Simulation summary

vdW-DF-cx run on AgCuNi2Ti8 (I4/mmm) (remark: doubtful: it includes the strain energy of another functional's geometry) finished: alloy formation enthalpy from the P4/mmm parent compounds Ti4NiCu and Ti4NiAg = 11.19 meV per atom